crystal  system  functional  remark  log10 k (Eyring, per bond, k in s⁻¹, 80 °C, 1 M etchant)
Si–O bond cleavage in the silicon oxynitride cluster model Si(NH2)3-OSiH3 by HF in aqueous solution  3 additional explicit water molecules, 1 M etchant, associative mechanism  LC-ωPBE-D3(BJ)/SMD//B3LYP-D4  this method missed its lab check; the change with temperature is unreliable; probably overstates the barrier, as another protonated group would leave first  2.2
HF2⁻-induced Si–O scission of Si(NHSiH3)(OSiH3)(OH)-OSiH3 (SiON cluster model) in water  3 additional explicit water molecules, 1 M etchant, associative mechanism  LC-ωPBE-D3(BJ)/SMD//B3LYP-D4  this method missed its lab check; the change with temperature is unreliable  3.7